Relaxed structures from a DFT study of Mn on Ga's site at the Ga core of the Frank partial of vacancy type in GaAs (F-43m)

They can include metastable forms and reference structures, such as a clean host or a free molecule. Learned potentials proposed many of the starting structures, and made any amorphous part.

The defect in the dipole's cell (As308Ga307Mn, net moment 4 μB), relaxed in r2SCAN:
616
Lattice="21.3215 -21.2769 -1.8854 20.0624 21.2769 1.9412 0 0 16.0337" pbc="T T T"
As 23.969 -11.868 0.049
Ga 26.287 -11.03 0.026
As 26.291 -8.57 0.03
Ga 28.538 -7.603 0.004
As 33.07 -7.453 0.026
Ga 7.864 -6.642 0.043
Ga 35.276 -6.263 0.05
As 28.536 -5.193 0.028
Ga 24.011 -4.534 0.044
As 7.914 -4.172 0.031
As 35.285 -3.737 0.048
Ga 10.278 -3.618 -0.032
Ga 3.354 -2.957 0.03
As 24.085 -2.102 0.036
Ga 29.562 -1.714 0.002
As 3.497 -0.471 0.042
As 37.714 -0.356 0.049
As 19.106 -18.343 0.091
Ga 21.492 -17.578 0.093
As 21.582 -15.114 0.072
Ga 23.939 -14.332 0.059
Ga 16.945 -14.101 0.077
As 17.001 -11.636 0.07
Ga 19.347 -10.946 0.064
Ga 12.429 -10.404 0.078
As 19.379 -8.497 0.062
As 12.445 -7.949 0.089
Ga 21.701 -7.749 0.053
Ga 14.814 -7.39 0.059
As 21.711 -5.305 0.052
As 14.847 -4.958 0.061
Ga 17.192 -4.328 0.066
Ga 30.595 -3.869 0.065
Ga 37.642 -2.853 0.054
As 17.242 -1.909 0.09
Ga 19.556 -1.173 0.069
Ga 26.344 -1.22 0.06
Ga 12.7 -0.595 0.094
Ga 14.954 2.116 0.216
As 12.599 1.737 0.869
Ga 9.471 7.574 1.783
As 7.358 6.189 1.937
As 14.093 7.652 1.922
As 9.532 10.034 1.871
As 16.308 11.023 1.949
Ga 11.686 11.336 1.908
Ga 27.457 -14.284 2.033
As 27.472 -11.781 2.038
Ga 29.686 -10.618 2.011
As 29.763 -8.155 2.028
Ga 25.151 -7.76 2.039
Ga 31.906 -6.796 2.045
As 25.155 -5.31 2.042
Ga 27.416 -4.383 2.027
As 4.505 -3.836 2.032
Ga 6.894 -3.167 2.034
As 27.731 -1.953 2.036
Ga 22.988 -1.248 2.05
As 7.172 -0.652 2.023
As 34.072 -0.311 2.042
Ga 4.812 0.319 2.02
Ga 31.878 0.987 2.03
As 22.986 1.18 2.048
Ga 25.294 1.953 2.044
As 4.967 2.821 2.01
As 32.158 3.472 2.022
Ga 7.373 3.611 2.016
Ga 34.541 4.029 2.024
As 25.301 4.359 2.027
As 18.535 4.523 2.044
Ga 27.648 4.922 2.019
Ga 20.823 5.302 2.027
As 34.651 6.517 2.013
As 27.725 7.356 2.005
As 20.844 7.741 1.993
Ga 30.103 7.862 2.008
Ga 23.159 8.474 1.995
Ga 16.338 8.582 1.962
As 30.124 10.32 1.999
As 23.188 10.919 1.98
Ga 25.527 11.6 1.988
Ga 18.613 11.864 1.963
As 25.562 14.049 1.977
As 18.639 14.32 1.954
Ga 20.978 15.101 1.966
As 21.047 17.562 1.958
As 22.679 -18.406 2.102
Ga 17.937 -17.491 2.094
As 25.117 -15.144 2.066
As 18.062 -15.012 2.08
Ga 20.423 -14.275 2.077
As 20.479 -11.812 2.067
As 13.546 -11.337 2.071
Ga 22.815 -11.04 2.056
Ga 15.899 -10.716 2.073
As 22.842 -8.583 2.053
As 15.922 -8.266 2.074
As 8.958 -7.568 2.055
Ga 18.269 -7.621 2.067
Ga 11.308 -6.964 2.064
As 18.295 -5.185 2.071
As 11.323 -4.48 2.07
Ga 20.609 -4.452 2.06
As 31.917 -4.295 2.056
Ga 13.732 -4.114 2.067
Ga 34.069 -2.942 2.051
As 20.682 -2.016 2.064
As 13.703 -1.719 2.075
Ga 16.08 -1.076 2.081
Ga 38.953 0.454 2.051
As 16.254 1.315 2.093
Ga 18.521 2.093 2.063
Ga 13.993 5.26 2.126
As 11.567 4.747 2.535
As 12.742 1.499 3.385
As 10.847 6.886 3.66
Ga 12.897 8.277 3.902
As 12.892 10.709 3.919
As 15.152 14.246 3.941
As 17.508 17.597 3.947
As 19.971 20.876 3.948
Ga 26.275 -11.035 4.044
As 26.283 -8.575 4.046
As 12.447 -7.938 4.045
Ga 28.517 -7.58 4.026
As 33.088 -7.487 4.042
As 28.507 -5.184 4.036
Ga 24.014 -4.541 4.049
Ga 30.565 -3.878 4.04
As 35.297 -3.741 4.049
Ga 3.354 -2.96 4.028
Ga 29.54 -1.699 4.019
Ga 26.37 -1.243 4.045
As 3.502 -0.475 4
Ga 1.163 0.397 3.996
As 30.54 0.495 4.04
Ga 35.363 0.511 4.037
As 26.4 1.141 4.05
Ga 15.039 2.111 4.028
As 8.552 2.616 4.045
As 35.618 3.045 4.032
Ga 3.747 3.655 3.995
As 28.737 4.112 4.042
As 21.912 4.452 4.038
Ga 31.125 4.476 4.038
Ga 24.217 5.193 4.044
Ga 17.43 5.346 4.046
As 31.21 6.935 4.017
Ga 33.574 7.48 4.019
As 24.271 7.622 4.001
As 17.438 7.778 3.987
Ga 26.611 8.273 3.987
Ga 19.734 8.585 3.998
As 26.642 10.707 3.986
As 19.748 11.033 3.975
Ga 29.015 11.249 4
Ga 15.132 11.769 3.951
Ga 22.075 11.791 3.983
As 22.121 14.249 3.972
Ga 24.473 14.966 3.982
Ga 17.469 15.127 3.955
Ga 19.875 18.398 3.956
As 19.107 -18.344 4.102
Ga 21.493 -17.582 4.106
As 21.58 -15.118 4.085
Ga 23.936 -14.338 4.074
Ga 16.943 -14.107 4.082
As 23.961 -11.874 4.063
As 17.001 -11.641 4.075
Ga 19.346 -10.949 4.072
Ga 12.436 -10.392 4.059
As 19.38 -8.499 4.069
Ga 21.703 -7.753 4.059
Ga 14.812 -7.37 4.084
Ga 7.857 -6.638 4.059
Ga 35.282 -6.27 4.057
As 21.713 -5.309 4.061
As 14.838 -4.933 4.094
Ga 17.188 -4.324 4.076
As 7.899 -4.165 4.063
Ga 37.648 -2.852 4.063
As 24.1 -2.109 4.054
As 17.241 -1.906 4.067
Ga 19.553 -1.166 4.056
Ga 12.705 -0.786 4.135
As 37.714 -0.355 4.054
Ga 8.245 0.113 4.148
As 19.559 1.264 4.093
Ga 21.858 2.018 4.051
As 15.168 4.504 4.087
Ga 10.267 -3.643 4.176
Ga 11.026 3.094 4.25
As 10.35 -1.223 4.816
Ga 28.616 1.82 4.8
Ga 9.556 7.331 5.785
As 9.596 9.88 5.831
As 7.345 6.152 5.9
As 13.992 7.525 5.938
Ga 11.691 11.3 5.925
Ga 27.492 -14.305 6.048
As 27.487 -11.798 6.037
Ga 29.715 -10.662 5.958
As 29.776 -8.184 6.004
Ga 31.904 -6.794 6.032
Ga 27.415 -4.376 6.043
As 31.916 -4.289 6.028
As 4.469 -3.851 6.042
As 27.749 -1.949 6.038
As 34.131 -0.342 6.048
Ga 4.665 0.34 6.03
Ga 31.937 0.866 6.043
Ga 25.222 1.913 6.038
As 4.95 2.823 5.999
As 32.155 3.408 6.028
Ga 7.373 3.603 6.017
Ga 34.527 4.02 6.034
As 25.341 4.341 6.027
Ga 27.672 5.057 6.023
Ga 20.806 5.291 6.042
As 34.649 6.508 6.025
As 27.711 7.455 6.01
As 20.856 7.733 5.999
Ga 30.106 7.882 6.014
Ga 16.249 8.514 5.98
Ga 23.168 8.475 6.006
As 30.132 10.335 6.007
As 23.189 10.917 5.991
As 16.283 10.977 5.962
Ga 25.532 11.582 5.995
Ga 18.591 11.842 5.975
As 25.561 14.036 5.99
As 18.628 14.304 5.963
Ga 20.97 15.093 5.972
As 21.045 17.557 5.962
As 22.691 -18.405 6.114
Ga 17.934 -17.49 6.102
As 25.135 -15.145 6.075
As 18.058 -15.01 6.09
Ga 20.418 -14.275 6.086
As 20.476 -11.811 6.077
As 13.536 -11.317 6.077
Ga 22.811 -11.038 6.067
Ga 15.897 -10.73 6.078
As 22.84 -8.581 6.064
As 15.923 -8.285 6.076
Ga 25.149 -7.755 6.051
As 8.971 -7.576 6.061
Ga 18.267 -7.627 6.074
Ga 11.356 -7.093 6.076
As 25.155 -5.306 6.053
As 18.291 -5.192 6.077
As 11.409 -4.665 6.083
Ga 20.604 -4.459 6.066
Ga 13.744 -4.012 6.1
Ga 6.835 -3.168 6.064
Ga 34.084 -2.957 6.05
As 20.654 -2.024 6.066
As 13.852 -1.568 6.142
Ga 22.965 -1.259 6.055
Ga 16.201 -1.034 6.088
As 6.922 -0.636 6.084
Ga 38.961 0.451 6.06
As 22.943 1.168 6.051
As 16.054 1.369 6.134
Ga 18.386 2.108 6.081
As 18.506 4.534 6.07
Ga 13.896 5.076 6.073
As 12.105 3.435 6.385
As 10.38 -1.188 7.342
Ga 28.62 1.818 7.274
As 10.702 6.866 7.843
Ga 12.831 8.199 7.938
As 12.876 10.659 7.939
Ga 26.287 -11.03 8.046
Ga 28.539 -7.603 8.025
As 28.537 -5.194 8.031
As 7.914 -4.172 8.048
Ga 30.594 -3.868 8.019
Ga 10.277 -3.618 7.985
Ga 3.354 -2.957 8.047
Ga 26.344 -1.219 7.998
Ga 8.332 0.209 7.963
Ga 1.161 0.399 8.035
As 30.54 0.491 8.038
As 26.399 1.16 8.033
As 8.583 2.824 8.045
As 35.617 3.042 8.038
Ga 3.768 3.655 8.005
As 28.738 4.117 8.008
As 21.919 4.448 8.04
Ga 31.127 4.477 8.015
Ga 24.225 5.176 8.019
As 31.21 6.936 8.016
Ga 33.571 7.494 8.023
As 24.27 7.61 8.016
As 17.446 7.778 7.982
Ga 26.607 8.269 8.029
Ga 19.74 8.582 7.992
As 26.637 10.702 8.011
As 19.748 11.029 7.981
Ga 29.009 11.244 8.009
Ga 15.112 11.754 7.958
Ga 22.073 11.789 7.99
As 15.145 14.24 7.954
As 22.111 14.244 7.981
Ga 24.46 14.956 7.987
Ga 17.465 15.126 7.964
As 17.509 17.598 7.957
Ga 19.881 18.401 7.966
As 19.996 20.879 7.956
As 19.106 -18.343 8.107
Ga 21.492 -17.578 8.11
As 21.583 -15.114 8.089
Ga 23.939 -14.333 8.076
Ga 16.945 -14.101 8.094
As 23.969 -11.869 8.067
As 17 -11.636 8.087
Ga 19.346 -10.947 8.081
Ga 12.428 -10.407 8.093
As 26.292 -8.571 8.051
As 19.379 -8.497 8.079
As 12.444 -7.952 8.106
Ga 21.701 -7.749 8.068
As 33.07 -7.454 8.053
Ga 14.812 -7.392 8.076
Ga 7.864 -6.643 8.06
Ga 35.275 -6.263 8.069
As 21.711 -5.305 8.07
As 14.846 -4.96 8.078
Ga 24.011 -4.535 8.055
Ga 17.191 -4.329 8.083
As 35.285 -3.737 8.068
Ga 37.642 -2.853 8.073
As 24.086 -2.102 8.06
As 17.242 -1.91 8.105
Ga 29.56 -1.715 8.088
Ga 19.555 -1.173 8.085
Ga 12.7 -0.595 8.111
As 3.497 -0.471 8.059
As 37.712 -0.356 8.066
Ga 35.36 0.509 8.061
As 19.565 1.257 8.053
Ga 21.863 2.014 8.057
As 15.109 4.52 8.117
Ga 17.385 5.348 8.08
Ga 14.953 2.116 8.233
Ga 10.727 4.359 8.16
As 12.598 1.736 8.887
Ga 9.471 7.574 9.804
As 14.093 7.652 9.942
As 9.531 10.034 9.894
Ga 11.686 11.336 9.931
Ga 29.685 -10.612 10.033
Ga 27.426 -4.358 10.028
As 4.505 -3.836 10.049
As 27.793 -1.903 9.95
As 7.172 -0.652 10.04
Ga 4.812 0.319 10.038
Ga 31.875 0.992 10.045
As 4.967 2.821 10.027
As 32.159 3.474 10.035
Ga 7.374 3.611 10.034
Ga 34.544 4.029 10.04
As 25.304 4.339 10.046
Ga 27.646 4.919 10.028
Ga 20.823 5.301 10.043
As 7.358 6.189 9.955
As 34.65 6.516 10.029
As 27.721 7.355 10.018
As 20.844 7.74 10.009
Ga 30.101 7.857 10.022
Ga 23.159 8.474 10.013
Ga 16.338 8.582 9.98
As 30.121 10.315 10.015
As 23.187 10.918 9.999
As 16.308 11.023 9.967
Ga 25.526 11.6 10.005
Ga 18.613 11.864 9.981
As 25.562 14.049 9.994
As 18.639 14.32 9.972
Ga 20.978 15.102 9.983
As 21.047 17.562 9.976
As 22.679 -18.406 10.119
Ga 17.938 -17.49 10.111
As 25.117 -15.143 10.083
As 18.063 -15.01 10.097
Ga 20.424 -14.273 10.094
Ga 27.458 -14.283 10.052
As 20.481 -11.809 10.084
As 27.473 -11.779 10.057
As 13.541 -11.343 10.087
Ga 22.817 -11.035 10.073
Ga 15.896 -10.72 10.09
As 22.845 -8.575 10.07
As 15.919 -8.269 10.091
As 29.759 -8.147 10.051
Ga 25.153 -7.743 10.057
As 8.957 -7.571 10.071
Ga 18.268 -7.623 10.084
Ga 11.307 -6.966 10.08
Ga 31.893 -6.772 10.06
As 25.16 -5.284 10.061
As 18.293 -5.187 10.088
As 11.323 -4.482 10.086
Ga 20.608 -4.452 10.078
As 31.886 -4.264 10.057
Ga 13.732 -4.116 10.083
Ga 6.894 -3.167 10.051
Ga 34.055 -2.939 10.065
As 20.681 -2.016 10.077
As 13.703 -1.72 10.092
Ga 22.991 -1.259 10.089
Ga 16.08 -1.077 10.097
As 34.068 -0.308 10.058
Ga 38.952 0.454 10.068
As 22.983 1.173 10.061
As 16.255 1.314 10.109
Ga 25.3 1.919 10.066
Ga 18.522 2.091 10.079
As 18.535 4.521 10.06
Ga 13.993 5.259 10.145
As 11.568 4.747 10.553
As 12.743 1.498 11.403
As 10.848 6.886 11.678
Ga 12.897 8.279 11.922
As 12.892 10.711 11.941
Ga 28.509 -7.556 12.043
Ga 3.354 -2.96 12.045
Ga 29.486 -1.666 12.038
As 3.502 -0.475 12.017
Ga 1.163 0.397 12.012
Ga 15.04 2.109 12.045
As 35.619 3.046 12.049
Ga 3.748 3.655 12.012
As 31.201 6.925 12.034
Ga 33.57 7.471 12.036
As 24.272 7.613 12.018
As 17.438 7.777 12.004
Ga 26.611 8.268 12.004
Ga 19.734 8.584 12.015
As 26.641 10.704 12.003
As 19.749 11.032 11.992
Ga 29.015 11.246 12.016
Ga 15.132 11.771 11.969
Ga 22.075 11.793 12
As 15.15 14.248 11.961
As 22.121 14.25 11.989
Ga 24.473 14.966 12
Ga 17.467 15.128 11.973
As 17.506 17.597 11.966
Ga 19.873 18.398 11.974
As 19.97 20.876 11.965
As 19.107 -18.343 12.119
Ga 21.494 -17.581 12.123
As 21.581 -15.116 12.101
Ga 23.936 -14.336 12.091
Ga 16.945 -14.105 12.099
As 23.962 -11.869 12.079
As 17.002 -11.639 12.092
Ga 26.274 -11.026 12.061
Ga 19.349 -10.945 12.089
Ga 12.434 -10.396 12.077
As 26.281 -8.563 12.063
As 19.384 -8.494 12.086
As 12.446 -7.941 12.062
Ga 21.708 -7.744 12.076
As 33.076 -7.465 12.059
Ga 14.811 -7.373 12.101
Ga 7.857 -6.639 12.076
Ga 35.277 -6.263 12.074
As 21.722 -5.297 12.077
As 28.502 -5.152 12.054
As 14.836 -4.935 12.11
Ga 24.016 -4.492 12.065
Ga 17.188 -4.326 12.093
As 7.899 -4.165 12.08
Ga 30.551 -3.83 12.056
As 35.285 -3.736 12.066
Ga 37.64 -2.852 12.08
As 24.157 -2.051 12.072
As 17.241 -1.907 12.083
Mn 26.52 -1.352 12.058
Ga 19.555 -1.169 12.073
As 37.711 -0.355 12.07
As 30.544 0.507 12.061
Ga 35.36 0.513 12.054
As 26.396 1.085 12.075
As 19.56 1.262 12.109
Ga 21.861 2.015 12.067
As 8.552 2.615 12.062
As 28.724 4.101 12.051
As 21.912 4.45 12.054
As 15.169 4.502 12.105
Ga 31.12 4.46 12.053
Ga 24.22 5.18 12.06
Ga 17.431 5.345 12.063
Ga 10.267 -3.643 12.193
Ga 12.706 -0.787 12.151
Ga 8.245 0.112 12.164
Ga 11.026 3.092 12.268
As 10.35 -1.224 12.832
Ga 28.611 1.804 12.828
Ga 9.557 7.333 13.803
As 9.597 9.883 13.848
As 7.346 6.152 13.917
Ga 11.686 11.315 13.942
Ga 29.714 -10.655 13.971
As 29.771 -8.175 14.017
Ga 22.967 -1.269 14.049
Ga 4.665 0.34 14.047
As 4.95 2.823 14.016
As 32.157 3.411 14.049
Ga 7.374 3.603 14.034
As 25.343 4.325 14.042
Ga 27.671 5.045 14.04
As 34.649 6.509 14.043
As 27.709 7.446 14.027
As 13.994 7.523 13.955
As 20.856 7.732 14.015
Ga 30.105 7.876 14.034
Ga 16.249 8.514 13.997
Ga 23.169 8.474 14.02
As 30.129 10.33 14.024
As 23.189 10.917 14.006
As 16.283 10.977 13.978
Ga 25.532 11.581 14.013
Ga 18.592 11.842 13.992
As 25.562 14.035 14.007
As 18.628 14.304 13.98
Ga 20.97 15.094 13.989
As 21.044 17.557 13.979
As 22.691 -18.404 14.131
Ga 17.935 -17.489 14.119
As 25.136 -15.144 14.091
As 18.06 -15.009 14.106
Ga 20.42 -14.272 14.102
Ga 27.492 -14.304 14.063
As 20.479 -11.808 14.094
As 27.488 -11.795 14.051
As 13.536 -11.317 14.095
Ga 22.813 -11.033 14.083
Ga 15.897 -10.729 14.096
As 22.843 -8.572 14.081
As 15.924 -8.285 14.093
Ga 25.15 -7.738 14.067
As 8.971 -7.577 14.078
Ga 18.268 -7.626 14.091
Ga 11.356 -7.094 14.094
Ga 31.891 -6.77 14.051
As 25.159 -5.28 14.068
As 18.291 -5.192 14.093
As 11.409 -4.666 14.1
Ga 20.604 -4.457 14.081
Ga 27.423 -4.35 14.075
As 31.886 -4.258 14.06
Ga 13.744 -4.012 14.117
As 4.469 -3.851 14.058
Ga 6.836 -3.168 14.081
Ga 34.07 -2.955 14.07
As 20.653 -2.024 14.086
Ga 16.202 -1.035 14.105
As 6.922 -0.637 14.1
As 34.131 -0.339 14.067
Ga 38.961 0.452 14.076
Ga 31.939 0.87 14.062
As 22.936 1.163 14.071
Ga 25.222 1.884 14.055
Ga 18.388 2.107 14.097
Ga 34.529 4.021 14.051
As 18.507 4.533 14.087
Ga 13.896 5.074 14.09
Ga 20.807 5.29 14.06
As 27.81 -1.899 14.157
As 13.853 -1.568 14.159
As 16.055 1.368 14.151
As 12.106 3.431 14.402
Ga 28.617 1.815 15.304
As 10.38 -1.188 15.358
As 10.704 6.865 15.858
Ga 8.332 0.208 15.98
Ga 3.768 3.656 16.021
As 28.738 4.116 16.029
Ga 31.127 4.477 16.037
Ga 24.225 5.178 16.033
As 31.211 6.936 16.036
Ga 33.571 7.494 16.041
As 24.271 7.611 16.028
As 17.447 7.777 15.998
Ga 12.831 8.201 15.952
Ga 26.609 8.265 16.049
Ga 19.74 8.582 16.009
As 12.876 10.663 15.95
As 26.638 10.699 16.028
As 19.749 11.029 15.997
Ga 29.009 11.244 16.027
Ga 15.112 11.756 15.973
Ga 22.073 11.789 16.006
As 15.144 14.242 15.967
As 22.112 14.243 15.996
Ga 24.46 14.956 16.004
Ga 17.464 15.126 15.98
As 17.507 17.598 15.972
Ga 19.88 18.401 15.982
As 19.996 20.879 15.973
Ga 1.161 0.399 16.052
As 30.542 0.491 16.059
Ga 35.363 0.51 16.079
As 26.396 1.159 16.062
As 19.565 1.258 16.072
Ga 21.862 2.014 16.075
As 8.583 2.824 16.061
As 35.617 3.043 16.056
As 21.919 4.448 16.059
As 15.11 4.519 16.134
Ga 17.386 5.348 16.096
Ga 10.728 4.358 16.176
